DFT results

| Formula | Space group | Case | Functional | Computed band gap [eV] |
|---|---|---|---|---|
| LuN2OTa | P4mm | at a pressure of 10 GPa | HSE12s+SOC | 1.87 |